DFT results

When the (001) surface of Li3Ba2TaN4 (space group C2/c, No. 15) (t_film = 14.4 Å) is calculated with r2SCAN, the IP is 3.0 eV. We ran HSE06 on P substituting for Se in Cs2CaSe2 (space group C2/c) (1 in 12) and found that its calculated largest energy gap near the Fermi level is 1.561 eV, its calculated HOMO-LUMO gap is 1.561 eV and its total spin moment per cell is 1 μ_B. When the (110) surface of HgZnTe2 (space group I-42d) (11.1 Å film) is calculated with PBEsol, the IP is 5.0 eV. We ran r2SCAN on the (100) surface of Zr2PdAl2 (space group P4/mbm, No. 127) (t_film = 16.2 Å) and found that its electron work function is 3.5 eV.